DFT (PBEsol) predicts that Rh (Fm-3m) has a density of states N(E) averaged over approximately E$_{F}$ ± 0.2 eV of 1.258 states/eV per atom, a Fermi velocity averaged over the Fermi surface of 6.243 10⁵ m/s, a Hill-averaged shear modulus G$_{H}$ of 178.2 GPa, a modulus of elasticity (Hill average) of 445.5 GPa, a second-order elastic constant C$_{11}$ of 474.8 GPa and a second-order elastic constant C$_{12}$ of 208.7 GPa. Measurements on it find a shear modulus of 154.2 GPa, a Young's modulus of 379 GPa (fcc, 293 K), a C11 of 413 GPa (fcc, 300 K) and a C12 of 194 GPa (single crystal).

optB88-vdW predicts that GaNbZr$_{2}$H$_{6}$ (Amm2) (at 1.5 GPa) has a density of states N(E) averaged over approximately E$_{F}$ ± 0.2 eV of 0.375 states/eV per atom.

DFT (PBEsol) gives NaMoC3 (Pm-3m) a density of states N(E) averaged over approximately E$_{F}$ ± 0.2 eV of 0.660 states/eV per atom.

DFT (PBEsol) gives omega-Ti (+1.6% biaxial strain in the (11-20) plane, other dimensions held) a density of states N(E) averaged over approximately E$_{F}$ ± 0.2 eV of 1.000 states/eV per atom, a strain energy of 7.162 meV per atom and an average in-plane normal stress (+ tensile, − compressive) of 4.373 GPa.

revPBE gives TiAu$_{2}$ (I4/mmm) a density of states N(E) averaged over approximately E$_{F}$ ± 0.2 eV of 0.564 states/eV per atom, a Fermi velocity averaged over the Fermi surface of 2.224 10⁵ m/s, a spin polarisation in the vicinity of the Fermi level of 38.55 % and a max. atomic spin moment m$_{s}$ of 0.223 μB.

DFT-LDA predicts that TaHfCN (R3m) (on the lattice of TaNbCN) has a density of states N(E) averaged over approximately E$_{F}$ ± 0.2 eV of 0.275 states/eV per atom and a Fermi velocity averaged over the Fermi surface of 8.238 10⁵ m/s.

r2SCAN meta-GGA predicts that AlB2-type ScB$_{2}$ has a density of states N(E) averaged over approximately E$_{F}$ ± 0.2 eV of 0.281 states/eV per atom and a Fermi velocity averaged over the Fermi surface of 6.317 10⁵ m/s.

RPBE gives Li$_{7}$Mg (P$\bar{6}$m2) a density of states N(E) averaged over approximately E$_{F}$ ± 0.2 eV of 0.490 states/eV per atom.